First-principles data

| Formula | Symmetry | System | Method | Remark | Result |
|---|---|---|---|---|---|
| reaction Ni(CH2CHCH2)Cp(g) → Ni(s) + CpH(g) + 1/2 CH2CHCHCH2(g) + 1/2 C2H2(g) | - | - | ωB97M(2) with measured sublimation enthalpies | the same calculation in ωB97M-V missed its lab check | heat of reaction at 298 K (ΔH) 2.07 eV |
| beta-carborundum | - | boron-on-carbon substitution, net spin 2 μB at charge +1 and 1 μB at charge 0 | DD-r2SCAN | such values missed their lab check | vertical PL energy, conduction band electron captured by the defect at q = +1 1.91 eV; vertical photoionization energy for electron emission from charge state 0 2.60 eV; vertical photoionisation energy for hole release from charge state +1 0.70 eV |
| hydroxylated β-Ga<sub>2</sub>O<sub>3</sub>(010) surface (5.8 terminal OH nm⁻², 5.8 bridging OH nm⁻²) | - | reaction O-H* + Ga(iPr)3 → O-Ga(iPr)2* + C3H8 (first ligand exchange), 1.37 nm² cell | r2SCAN+rVV10 | this method missed its lab check on barriers | forward reaction barrier from the adsorbed state 0.90 eV; E<sub>TS</sub> − E(separated reactants) -0.55 eV; energy barrier of the reverse surface reaction, from adsorbed products 1.87 eV; overall barrier height, largest energy difference between any state and a later, higher one, counting desorption 0.90 eV |
| reaction Cu(hfac)(vtms)* → Cu(CF3C(O)CC(CF3)O)(vtms)* + H* on Al-terminated θ-CuAl2(001) precovered with 5.5 C2H5 per nm² | - | 1.83 nm² cell, hfac: hexafluoroacetylacetonate, vtms: vinyltrimethylsilane, SiC5H12 | harmonic transition-state theory on r2SCAN+rVV10//rev-vdW-DF2 | the same calculation in rev-vdW-DF2 missed its lab check on clean surfaces' barriers; the surface itself rearranges; it may split as it lands; the layer rearranges into a higher form than its reference, and a lower one may exist; may be too fast, as any rise to the separated fragments isn't counted | log10 k<sub>fwd</sub> (s⁻¹) at 200 °C -16.6; log10 k<sub>fwd</sub> (s⁻¹) at 300 °C -11.8; log10 k<sub>fwd</sub> (s⁻¹) at 400 °C -8.4 |
| amorphous 3:2:1 indium-gallium-zinc oxide | - | O atom (neighbours Ga at 1.88 Å (which has 4 O), Ga at 1.93 Å (4 O), In at 2.13 Å (6 O); 1.45 Å from the defect) at an O vacancy (charge +2; the missing O was bonded to 1 In and 2 Ga; nearest metals Ga at 1.7 Å, In at 2.3 Å, Ga at 2.9 Å, Ga at 3.0 Å and In at 3.5 Å) | DFT-r2SCAN | not checked against measurements; a learned potential made the glass; without the cell's charged background, about 0.2 eV higher per unit of positive charge; with the core hole its sign may differ | O 1s binding energy shift without final-state effects, relative to the O average in the defect-free film 0.58 eV; initial-state O 1s core-level binding energy shift relative to the same atom in the defect-free structure 0.50 eV |
| NiAl (nickel monoaluminide) | Pm-3m | migration of the helium interstitial, at the highest saddle for diffusion in three dimensions, He next to 2 Ni and 3 Al | DFT-r2SCAN | rough, from a coarse k-mesh | relaxation volume 9.9 Å3 |
| TaN (tantalum(III) nitride) | P-6m2 | vacancy-mediated migration of osmium, on Ta's site, paired with a vacancy of Ta | PBEsol on r2SCAN geometries | not checked against measurements; activation energies built on it missed their lab check | migration barrier within the (001) plane 4.36 eV; upper-bound activation energy for migration in three dimensions 5.06 eV; energy of the highest solute–vacancy exchange transition state above the lowest-energy solute–vacancy pair 3.83 eV |
| reaction Co(tmeda)Cl2* + Si* → Co(tmeda)Cl* + SiCl* on Si-terminated CoSi2(111) | - | tmeda: tetramethylethylenediamine | harmonic transition-state theory on rev-vdW-DF2 | this method missed its lab check on barriers; the barrier may be too low, as DFT didn't follow the whole path | common logarithm of the rate constant of the back reaction in s⁻¹ per site, at 300 °C and unit coverages 6.0 |
| the aqueous cleavage of the Si-Ge bond of Si(OH)3-Ge(GeH3)3 (a cluster model of SiGe) by F⁻ | - | 3 further explicit waters, etchant at 1 mol/L, associative path | ωB97M-V/SMD//B3LYP-D4 | this method missed its lab check | relative Gibbs energy of the pre-reactive complex (25 °C, separated reactants as zero) 15.8 kJ/mol; ΔG‡(TS1) vs. separated reactants (Si–F formation, 25 °C) 38.0 kJ/mol; relative Gibbs energy of intermediate 1 (adduct, 25 °C, separated reactants = 0) 19.4 kJ/mol; ΔG<sub>TS2</sub> relative to the free reactants (Si-Ge breaking, T = 25 °C) 20.6 kJ/mol; G(INT2) − G(separated reactants) at 25 °C (bond broken, new group on the center) -20.3 kJ/mol; Gibbs free energy of TS3 (H transfer) relative to the separated reactants at 25 °C 11.0 kJ/mol |
| V<sub>2</sub>N (divanadium nitride) | P-31m | migration of the carbon interstitial, on the way C takes a site of N and pushes that atom out | r2SCAN+rVV10 on rescaled r2SCAN geometries | not checked against measurements; the lowest interstitial has a host atom off its site, which may take a high barrier to reach; in the undisturbed crystal it would dissolve less, bind to vacancies more strongly and perhaps move faster | activation energy for migration along [001] neglecting zero-point energy 2.62 eV; diffusion barrier along [001] with r2SCAN zero-point correction 2.61 eV |
| the reaction Ru(tmm)(CO)3* → Ru(tmm)(CO)2* + CO* on Al-terminated RuAl(100) precovered with 3.1 CH3CH(CH2)CH3 per nm² | - | 1.61 nm² cell, tmm: trimethylenemethane | harmonic transition-state theory on optB88-vdW//rev-vdW-DF2 | the same calculation in rev-vdW-DF2 missed its lab check on clean surfaces' barriers; may be too fast, as any rise to the separated fragments isn't counted | log10 k<sub>fwd</sub> (s⁻¹) at 200 °C 5.0; log10 k<sub>fwd</sub> (s⁻¹) at 300 °C 6.1; log10 k<sub>fwd</sub> (s⁻¹) at 400 °C 6.9 |
| HfO<sub>2</sub>, tetragonal, S.G. P42/nmc, cation sites 6.25% Sr and 12.5% Nb | - | stress-free, one quasi-random Hf26Nb4Sr2O64 cell | r2SCAN+rVV10 | this method missed its lab check; the tetragonal cell is distorted, and is tetragonal only on average; linear only in small fields; functionals disagree widely | mean static relative permittivity at constant strain 37.6; smallest principal component of the clamped static dielectric tensor 18.9; middle principal static relative permittivity at fixed strain 44.4; largest principal static relative permittivity ε^S 49.3 |
| reaction MoH2(Cp)* → MoH(Cp)* + H* on Mo(321) | - | - | RPBE//rev-vdW-DF2 | - | forward barrier E<sub>a</sub>,fwd, referenced to the adsorbed reactant 0.26 eV |
| clean In-adatom InN(000-1)-(2×2) surface | - | reaction C3H8(g) → CH(CH3)2* + H* (dissociative adsorption; CH(CH3)2 goes to the In adatom and H to the N rest atom) at an adatom and the nearest rest atom (bare In and bare N), 1.30 nm² cell | r2SCAN+rVV10 | - | zero-point correction to E<sub>a</sub> from the adsorbed state -0.18 eV; change in the transition-state energy on including ZPE, versus separated reactants -0.17 eV; change in zero-point energy on adsorption, before reaction 0.01 eV; change in zero-point energy from the separated reactants to the product 0.03 eV |
| CuCl<sub>2</sub> (001) surface | - | reaction Cu(OiPr)2* → Cu vacancy + Cu(OiPr)2(g) at a top Cu atom (originally bonded to 4 Cl), 1.67 nm² cell | RPBE//r2SCAN+rVV10 | not checked against measurements; a lower magnetic state may exist; a state may be metastable; its electronic state is in doubt | ΔE<sub>des</sub> of the etch product 0.04 eV |
| gas-phase abstraction MoH2(EtCp)2 + CH3 → MoH2(cyclo[C(CH2CH2)CHCHCHCH])(EtCp) + CH4 | - | - | PW6B95-D3(BJ)//ωB97X-D3(BJ) | the same calculation in ωB97M-V missed its lab check on activation energies | Δ‡H at 298 K (doublet PES, referenced to separated reactants) 46.4 kJ/mol |
| Rh(Me-amd)(CO)2 adsorbed on Rh(111) precovered with 5.7 NH per nm² | - | 1.57 nm² cell, Me-amd: N,N'-dimethylacetamidinate | optB88-vdW//rev-vdW-DF2 | the same calculation in rev-vdW-DF2 missed its lab check on clean surfaces | ΔE<sub>ads</sub> (negative for stable adsorption) -2.40 eV |
| the reaction Sc(MeCp)3* → Sc(MeCp)2* + (MeCp)* on Al/Sc-terminated Al3Sc(111) precovered with 2.0 (MeCp) per nm² | - | 2.03 nm² cell | harmonic transition-state theory on rev-vdW-DF2 | this method missed its lab check on clean surfaces' barriers; the surface itself rearranges; the barrier may be too high, as the path starts above the reactants' lowest state; the layer rearranges into a higher form than its reference, and a lower one may exist; no saddle, and the path may rise further; may be too fast, as any rise to the separated fragments isn't counted | log10 k<sub>fwd</sub> (s⁻¹) at 200 °C 7.1; log10 k<sub>fwd</sub> (s⁻¹) at 300 °C 7.9; log10 k<sub>fwd</sub> (s⁻¹) at 400 °C 8.6 |
| Na<sub>2</sub>Si<sub>2</sub>O<sub>5</sub> glass | - | one Ar atom | r2SCAN+rVV10 | not checked against measurements; a learned potential made the glass | 5-cell median of the bottleneck energy on the easiest permeation path through the glass, relative to the permeant in vacuum 1.65 eV; permeation barrier height ΔE‡ + ΔZPE (highest point of the easiest path through the glass minus the free gas, median of 5 cells) 1.68 eV; median diffusion activation energy E<sub>D</sub> (5 cells, maximum along the most favourable pathway through the glass, measured from the most stable site) 1.58 eV; E<sub>diff</sub> incl. ZPE (top of easiest path through the glass vs. lowest site, median of 5 cells) 1.58 eV |
| Co diffusion along the Σ3(111)[1-10] symmetric tilt GB in fcc Cu | - | - | DFT-r2SCAN | this method missed its lab check | energy of substitutional Co relative to the lowest-energy Co configuration there 0.00 eV; energy of the Co_Cu–V_Cu pair relative to the most stable Co state there 1.16 eV |
| NH<sub>2</sub>/NH-terminated a-Si<sub>3</sub>N<sub>4</sub> (4.3 NH<sub>2</sub> nm⁻², 4.3 NH nm⁻²) | - | etch step (*N)SiF3 + HF(g) + HF(g) → *NH + HF(g) + SiF4(g) (HF breaking the last Si-N back bond, with a second HF as the proton's relay; once the site has reacted with 2 HF; the site also has a dative bond to *NH2), at the Si that starts bonded to F at 1.61, F at 1.61, F at 1.63, N at 1.73 and N at 2.15 Å, whose 1.73 Å bond breaks, 1.16 nm² cell | HSE06-D3(BJ)//r2SCAN+rVV10 | not checked against measurements; its edge-sharing tetrahedra may be unusually reactive; one patch of a glass that a learned potential made; one site of one small amorphous model; the by-product is still bonded; the surface is metastable, as it has a lower form | energy of the adsorbed products relative to the separated reactants -1.36 eV; total desorption energy of the two gaseous products 1.02 eV |
| S-substituted 2H-WSe<sub>2</sub> (P63/mmc, 1% of Se replaced, N_S = 3.2×10²⁰ cm⁻³) | - | bulk layered crystal, periodic array of neutral dopants, at the undoped r2SCAN+rVV10 lattice, no spin-orbit coupling | r2SCAN on r2SCAN+rVV10 geometries | the same calculation in HSE06 missed its lab check | calculated dopant-induced band-gap change ΔE<sub>g</sub> between host-derived band edges 0.001 eV |
| SrTiO<sub>3</sub> perovskite | - | (110) film clamped to the lattice of SrIrO3, space group Cc, pseudocubic axes a ≤ b | r2SCAN+rVV10 | this method missed its lab check; the cell is polar, so this may be a frozen ferroelectric's response; its symmetry isn't settled; r2SCAN+rVV10 missed a lab check of how strain shifts anatase's soft mode; omits the quantum motion that keeps real SrTiO3 non-polar | soft-mode frequency (E ∥ b) 39 cm-1; soft-mode dielectric strength normalised to the sum over all polar phonons (E ∥ b) 0.51 |
| Mo<sub>3</sub>Si(110) surface reaction SiBr<sub>4</sub>* → SiBr<sub>3</sub>* + Br* (Si-terminated slab, 11.8 at./nm² of preadsorbed Si) | - | 1.35 nm² cell | harmonic transition-state theory on r2SCAN+rVV10//rev-vdW-DF2 | the same calculation in rev-vdW-DF2 missed its lab check on clean surfaces' barriers; the surface itself rearranges; the saddle is mainly another motion than the bond's breaking | common logarithm of the rate constant of the back reaction in s⁻¹ per site, at 300 °C and unit coverages -3.3 |
| bulk CoO | Fm-3m | etch reaction CoO(s) + 2 HCl(g) + CO(g) → CoCl2(CO)(g) + H2O(g) | rev-vdW-DF2//r2SCAN+rVV10 | only r2SCAN+rVV10 has a lab check's verdict; another spin state is close in energy | total reaction energy per atom removed -0.74 eV |
| wurtzite aluminium nitride | P6<sub>3</sub>mc | hafnium-on-aluminum substitution paired with a carbon-on-nitrogen substitution, charge 0, C3v symmetry | DFT-r2SCAN | - | mean separation of the defect's carbon atom from 3 neighbouring aluminum atoms 1.913 Å; net integrated spin magnetization 0 Bohr magnetons |
| W(110) (clean) | - | band of the Mo-Cl stretch of Cl bonded to Mo and W (mixed with the Mo-Cl stretch of Cl bonded to Mo and two W; one mode per cell) at the reacting site before the step MoCl3* → MoCl2* + Cl* (earlier: MoCl5 dissociates at its bond to Cl, then the fragment gives Cl to the face), 1.1 nm² cell | DFT-PBEsol | one Cl had left the Mo atom beforehand, which the equation doesn't show | bond length averaged over the stretching bonds 2.395 Å |
| near-interface V_Si at SiO<sub>2</sub>/relaxed Si<sub>0.5</sub>Ge<sub>0.5</sub>(001) | - | 3.3 Å into the Si0.5Ge0.5 from interface 2, at a site bonded to 2 Ge + 2 Si, Fermi level at the VBM of Si0.5Ge0.5, against Si | DFT-r2SCAN | one site in one model; a nearby site is lower; a lower state of another sort isn't counted; includes a wider rearrangement of the stack; not checked against measurements | E<sub>f</sub> (q = 0) 3.30 eV |
| a single Co adatom on monolayer h-BN under 1.5% of biaxial tension | - | - | rev-vdW-DF2 | the same calculation in r2SCAN+rVV10 missed its lab check on metal adatoms; a closer site of lower spin may have been missed | energy change on adsorbing an isolated atom on the surface (negative if bound) -0.619 eV |
| polar orthorhombic (Pca21) HfO2 with Y on 3.12% of the cation sites and P on 3.12% of the cation sites | - | stress-free, one quasi-random Hf30YPO64 cell, lowest unconstrained path found for polarization reversal in 32 formula units | HSE06 on r2SCAN+rVV10 geometries | not checked against measurements; its saddle is one of uniform reversal | ΔE<sub>sw</sub> (switching barrier) 25.9 meV per formula unit |
| amorphous 1:1:4 indium-gallium-zinc oxide | - | Zn atom (bonded to 4 O at 1.89 to 2.14 Å), defect-free, quenched sample 5 | DFT-r2SCAN | such values missed their lab check; a learned potential made the glass | ⁶⁷Zn quadrupole coupling C_Q (eQV_zz/h) -29.0 MHz; quadrupolar asymmetry 0.70 |
| pristine C54 TiSi<sub>2</sub>(001) | - | C atom (bonded to 3 H and N; one of 8 alike) of intact adsorbed Zr(NMe2)4, coverage 0.64 per nm² | RPBE ΔSCF on r2SCAN+rVV10 geometries | not checked against measurements; the thin slab distorts; the surface is metastable, as it has a lower form; a bond of the surface opens | core-level C 1s binding-energy shift (relative to C bonded to 3 H and N in gaseous Zr(NMe2)4, a mean over 8 such atoms, after adding the adsorbate-free surface's work function) -1.31 eV |